Computed values

Formula	Space group	System	Method	Remark	Result
ordered Ga₀.₂₅Al₀.₇₅P	Pmm2	(100) in-plane biaxial strain of +1.5%, no out-of-plane cell relaxation	PBEsol	-	energy relative to the unstrained structure 5.593 meV per atom; ⟨σ_∥⟩ (tension positive) 2.938 GPa
Ge3 Ni1 Y2	P6/mmm	under biaxial strain of +3% in the (112̄0) plane	PET-OMat-S (machine-learned potential)	-	energy relative to the unstrained structure 17.17 meV per atom; ⟨σ_∥⟩ (tension positive) 4.415 GPa
Sr2Pd3CuBi4	P-4m2	-2.4% uniaxial strain along [100]	r²SCAN	doubtful	energy relative to the unstrained structure 0.872 meV per atom
Cd2 Pb1 S1 Te2	Imm2	under biaxial strain of +0.5% in the (001) plane	PET-OMAD-S (machine-learned potential)	-	energy relative to the unstrained structure 0.149 meV per atom; ⟨σ_∥⟩ (tension positive) 0.127 GPa
Hf3 Nb1 O8	Cmmm	uniaxial strain ∥ [010]: +1.5%	PET-MAD-S 1.6 (machine-learned potential)	-	energy relative to the unstrained structure 4.279 meV per atom; applied uniaxial stress (σ > 0 for tension) 8.431 GPa
Al2 Au5 Ca2	P4/mmm	(100) in-plane biaxial strain of +1%, no out-of-plane cell relaxation	r²SCAN	-	energy relative to the unstrained structure 2.347 meV per atom; ⟨σ_∥⟩ (tension positive) 1.781 GPa
InAl3N4	Pm	+2% biaxial strain in the (001) plane	MACE-MPA-0+D3(BJ) (machine-learned potential)	-	energy relative to the unstrained structure 9.755 meV per atom; ⟨σ_∥⟩ (tension positive) 6.627 GPa
Mg2 O7 V2	P1̄	under biaxial strain of +1.5% in the (001) plane	PBEsol	-	energy relative to the unstrained structure 2.694 meV per atom; ⟨σ_∥⟩ (tension positive) 2.284 GPa
Mg1 Pb4 S5	R3̄m	uniaxial strain ∥ [112̄0]: -1.5%	PET-MAD-S 1.6 (machine-learned potential)	-	energy relative to the unstrained structure 0.983 meV per atom; applied uniaxial stress (σ > 0 for tension) -0.859 GPa
Ag1 Cu1	R3̄m	uniaxial strain ∥ [0001]: +0.75%	MACE-MPA-0 (machine-learned potential)	-	energy relative to the unstrained structure 0.341 meV per atom; applied uniaxial stress (σ > 0 for tension) 0.955 GPa
LiNbO3-type MgTiO₃	-	under biaxial strain of -1% in the (0001) plane	rigid-ion Morse (force field)	-	energy relative to the unstrained structure 2.549 meV per atom; ⟨σ_∥⟩ (tension positive) -3.991 GPa
P14 Sn1 Zn1	Pnma	uniaxial strain ∥ [010]: -3%	r²SCAN	doubtful	energy relative to the unstrained structure 11.56 meV per atom
Ni4 Pt1	I4/m	under biaxial strain of +1.6% in the (001) plane	MACE-MPA-0 (machine-learned potential)	-	energy relative to the unstrained structure 4.189 meV per atom; ⟨σ_∥⟩ (tension positive) 3.348 GPa
F3 H1 Li4	Pm3̄m	uniaxial strain ∥ [111]: +1.5%	PET-MAD-S 1.6+D3(BJ) (machine-learned potential)	-	energy relative to the unstrained structure 0.794 meV per atom; applied uniaxial stress (σ > 0 for tension) 2.156 GPa
Al1 Ga4 In1 N6	R3	under biaxial strain of -1% in the (112̄0) plane	SevenNet-0 (machine-learned potential)	-	energy relative to the unstrained structure 2.365 meV per atom; ⟨σ_∥⟩ (tension positive) -3.139 GPa
rhombohedral graphite (C)	R3̄m	uniaxially strained by +1.5% along [112̄0], zero transverse strain	r²SCAN+rVV10	-	energy relative to the unstrained structure 6.452 meV per atom; applied uniaxial stress (σ > 0 for tension) 15.86 GPa
SnGeBi4Te8	Cm	-1.5% uniaxial strain along [010]	rev-vdW-DF2	-	energy relative to the unstrained structure 1.124 meV per atom; applied uniaxial stress (σ > 0 for tension) -0.704 GPa
Mg1 Pd1 Pt4 Sb1	P4/mmm	under biaxial strain of +0.75% in the (001) plane	MACE-MPA-0 (machine-learned potential)	-	energy relative to the unstrained structure 1.053 meV per atom; ⟨σ_∥⟩ (tension positive) 1.282 GPa
B1 Fe1 Y1	P4/nmm	under biaxial strain of +1% in the (001) plane	LDA	doubtful	energy relative to the unstrained structure 0.954 meV per atom; ⟨σ_∥⟩ (tension positive) 1.518 GPa
Au2 Ca3 Mg2 P4	P3̄m1	sheared by +2.4% between the [0001] and [11̄00] axes	GAM	-	energy relative to the unstrained structure 1.079 meV per atom; τ_shear 0.682 GPa
Hg3 S4 Se2 Zn3	P3m1	uniaxial strain ∥ [112̄0]: -1.5%	PET-OMat-S+D3(BJ) (machine-learned potential)	-	energy relative to the unstrained structure 0.886 meV per atom; applied uniaxial stress (σ > 0 for tension) -0.796 GPa
Hf4 N4 Zr1	I4/m	under biaxial strain of -0.5% in the (001) plane	PBEsol	-	energy relative to the unstrained structure 0.985 meV per atom; ⟨σ_∥⟩ (tension positive) -2.245 GPa
F4 O2 Rb2 Te1	I4/m	uniaxial strain ∥ [100]: -0.75%	SevenNet-0 (machine-learned potential)	-	energy relative to the unstrained structure 0.046 meV per atom; applied uniaxial stress (σ > 0 for tension) -0.096 GPa
Hg3 Mg2 Te7 Zn2	R3m	(101̄0) in-plane biaxial strain of -2.25%, no out-of-plane cell relaxation	SevenNet-0+D3(BJ) (machine-learned potential)	-	energy relative to the unstrained structure 10.19 meV per atom; ⟨σ_∥⟩ (tension positive) -2.378 GPa
Al4 Pd5 Y1	P4/mmm	uniaxially strained by +1.5% along [100], zero transverse strain	r²SCAN+SOC	doubtful: the k-mesh, or the interpolation on it, may be too coarse	energy relative to the unstrained structure 2.112 meV per atom; applied uniaxial stress (σ > 0 for tension) 2.817 GPa
C14H4S12	P21	-1.6% uniaxial strain along [100]	rVV10	-	energy relative to the unstrained structure 0.332 meV per atom; applied uniaxial stress (σ > 0 for tension) -0.440 GPa
monoclinic Ba₂BiTaO₆	-	uniaxial strain ∥ [010]: -4.5%	PBEsol	-	energy relative to the unstrained structure 16.14 meV per atom; applied uniaxial stress (σ > 0 for tension) -7.312 GPa
ordered Sn₀.₅Si₀.₅O₂	Cc	sheared by +1.5% between the [001] and [010] axes	PBEsol	-	energy relative to the unstrained structure 0.068 meV per atom; τ_shear 0.105 GPa
Rh4InAl3	P4/mmm	-1% biaxial strain in the (001) plane	PET-OMAD-S (machine-learned potential)	-	energy relative to the unstrained structure 1.304 meV per atom; ⟨σ_∥⟩ (tension positive) -1.387 GPa
Ag1 Ni4 Pd1 Sn8	C2/m	under biaxial strain of -3% in the (001) plane	HSE06	doubtful	energy relative to the unstrained structure 19.90 meV per atom
naquite (FeSi)	-	under biaxial strain of -1.5% in the (110) plane	r²SCAN	-	energy relative to the unstrained structure 8.478 meV per atom; ⟨σ_∥⟩ (tension positive) -8.577 GPa
Be3 Hg3 Se1 Te5	P3m1	uniaxial strain ∥ [0001]: +2%	r²SCAN	-	energy relative to the unstrained structure 3.082 meV per atom; applied uniaxial stress (σ > 0 for tension) 1.835 GPa